First-principles data

An O atom (bonded to 4 Zn; 2.41 Å from the defect) at interstitial H (charge -1; as H on metal; nearest metals Zn at 1.7 Å, In at 1.9 Å, Zn at 2.6 Å, Zn at 2.8 Å and Zn at 3.2 Å) in amorphous ternary oxide containing indium and zinc in a mole ratio of 1 to 3 was studied in LAK on r2SCAN geometries (remark: such values missed their lab check; a learned potential made the glass; usually not the lowest form at this charge), where its C_Q(¹⁷O) equals -1.24 MHz.
An O atom (bonded to 2 In and 1 Ga at 1.83 to 2.21 Å) in amorphous mixed oxide of indium, gallium and zinc in the atomic proportions 2:1:2 (quenched sample no. 3, free of defects) was studied in LAK on r2SCAN geometries (remark: such values missed their lab check; a learned potential made the glass), where its C_Q(¹⁷O) equals 4.13 MHz.